Compound  Space group  Method  Mean distance from Pb to its 14 nearest neighbours [Å]
orthorhombic BaPbCu2Te4  Imma  DFT (r2SCAN)  3.983